First-principles data

When Li3Ni4Ge4 (I-43m, #217) is calculated with r2SCAN meta-GGA, the electron occupation of the 3d subshell per nickel atom is 8.9, the Ni 3d-band center vs. EF (occupied states) is -2.48 eV, the electron occupation of the 4s subshell per germanium atom is 1.6, the Ge 4s-band center vs. EF (occupied states) is -8.99 eV, the electron occupation of the 4p subshell per germanium atom is 3.1 and the Ge 4p-band center vs. EF (occupied states) is -3.27 eV.
When Ba2BiAs2 (Cmmm, #65) is calculated with r²SCAN+rVV10, the electron occupation of the 4s subshell per arsenic atom is 1.8, the As 4s-band center vs. EF (occupied states) is -10.61 eV, the electron occupation of the 4p subshell per arsenic atom is 4.0 and the As 4p-band center vs. EF (occupied states) is -2.81 eV.
We ran r2SCAN meta-GGA on Rb3Y(AsO4)2 (P-3m1, #164) and found that its electron occupation of the 4p subshell per arsenic atom is 1.2, its As 4p-band center vs. VBM (occupied states) is -4.26 eV, its electron occupation of the 2p subshell per oxygen atom is 5.0 and its O 2p-band center vs. VBM (occupied states) is -1.90 eV.
We ran r2SCAN meta-GGA on Ti3Ir2Au (P4/mmm, #123) and found that its electron occupation of the 3d subshell per titanium atom is 2.8, its Ti 3d-band center vs. EF (occupied states) is -2.49 eV, its electron occupation of the 5d subshell per iridium atom is 7.9, its Ir 5d-band center vs. EF (occupied states) is -3.75 eV, its electron occupation of the 5d subshell per gold atom is 9.6 and its Au 5d-band center vs. EF (occupied states) is -5.28 eV.